| Compound | Symmetry | Case | Method | Result | experimental value |
|---|---|---|---|---|---|
| Sc6O5N | P-3m1 | - | r2SCAN with the coupling to phonons | Sommerfeld constant γ from r2SCAN 19.61 mJ/(mol K²) | - |
| BaSrMnUO6 | P2_1 | temperature: 300 | Boltzmann equation in PET-OMat, on a structure that the potential relaxed and DFT didn't | coherence (tunnelling) conductivity normalised to total κL at 300 K (BTE, MLIP force constants) 23.83 %; Γ_4ph/Γ_total of heat-carrying modes (300 K, BTE, ML potential) 8.8 %; Λ50 at 300 K (phonon BTE, MLIP) 10.6 nm; BTE-calculated a-axis lattice thermal conductivity κL at T = 300 K using a machine learning potential (MLP) 1.92 W/(m·K); lattice thermal conductivity κb at 300 K from BTE calculations with an ML potential 1.89 W/(m·K); lattice thermal conductivity κL in the c direction at 300 K from the phonon BTE with a machine learning interatomic potential 1.65 W/(m·K) | - |
| GaAs5 | Pna2_1 | - | r2SCAN+rVV10 | density 5.24 g/cm3; energy above the lowest-energy combination of other phases 94 meV/atom; atomization energy per atom 3.11 eV atom⁻¹ | - |
| Ti2FeRu | Fm-3m | - | r²SCAN | formation energy from the elements -0.51 eV atom⁻¹ | - |
| Tl3Pt2Ir3Te10 | C2/m | - | r²SCAN | density 8.68 g/cm3; atomization energy per atom 3.75 eV atom⁻¹ | - |
| Rb2ZrAs2 | P4_2/mcm | - | HSE | calculated Eg^dir 1.12 eV | - |
| SnAs2 | Pbam | temperature: 900, bands: hse06, carriers: holes, doping: 19 | AMSET without the carriers' screening of phonons (r2SCAN's bands fitted to HSE06's, with spin-orbit coupling) | thermoelectric power from AMSET for 10¹⁹ holes/cm³ at 900 K 488 μV K⁻¹; peak thermoelectric power factor (PF) for holes calculated with AMSET at 900 K 33.2 μW/(cm K²); AMSET best-axis power factor S²σ at optimal hole doping at 900 K 84.0 μW/(cm K²); best-to-worst-axis S²σ ratio at 900 K from AMSET, at the hole concentration that maximises the best-axis S²σ 12.3; maximum p-type thermoelectric figure of merit at 900 K (assumed κL) 1.69 | - |
| RbO2 | I4/mmm | - | r2SCAN+rVV10 | density 3.37 g/cm3; energy above the lowest-energy combination of other phases 18 meV/atom; atomization energy per atom 3.15 eV atom⁻¹; density of states at the Fermi energy 0.44 per eV per atom | RbO2 (tetragonal, I4/mmm): density 3 g/cm³ (298 K) |